Calculated properties

compound & case & method & remark & result \\
\hline
Si dangling bond (backed by three Si) with added SH near the HfSiO$_4$/Si(001) interface & at a depth of 0.6 Å in Si, measured from interface 2 between its lower (001) face and HfSiO$_4$ & HISS & one site in one model; the site was built around H, so may be tight; a lower structure may be missing; its depth differs with its charge; not checked against measurements & passivation reaction energy (negative if exothermic) exchanging atoms with orthorhombic S8 and H2 molecules (Fermi level at mid-gap of Si) -1.71 eV; energy change on passivation by H$_2$S, giving off 1/2 H$_2$, with the Fermi level at the centre of the silicon band gap (negative if energy is released) -1.22 eV \\
Si dangling bond (backed by three Si) with added SH near the interface of SiO2 on Si0.75Ge0.25(001) strained to Si & located in Si$_{0.75}$Ge$_{0.25}$, interface 2 at a distance of 0.8 Å & HSE06 & one site in one model; the site was built around H, so may be tight; a lower structure may be missing; its depth differs with its charge; not checked against measurements & passivation reaction energy (negative if exothermic) exchanging atoms with orthorhombic S8 and H2 molecules (Fermi level at mid-gap of Si0.75Ge0.25) -0.99 eV; H$_2$S-based passivation reaction energy with 1/2 H$_2$ by-product (negative if exothermic), Fermi energy at mid-gap of Si$_{0.75}$Ge$_{0.25}$ -0.56 eV \\
Si dangling bond (backed by three O) with added SH near the interface of SiO2 on Si0.5Ge0.5(001) strained to Si & within non-crystalline SiO$_2$, 3.2 Å from interface no. 2 & HSE06 & one site in one model; the site was built around H, so may be tight; a lower structure may be missing; its depth differs with its charge; not checked against measurements & passivation reaction energy (negative if exothermic) exchanging atoms with orthorhombic S8 and H2 molecules (Fermi level at mid-gap of Si0.5Ge0.5) -2.65 eV; H$_2$S-based passivation reaction energy with 1/2 H$_2$ by-product (negative if exothermic), Fermi energy at mid-gap of Si$_{0.5}$Ge$_{0.5}$ -2.22 eV \\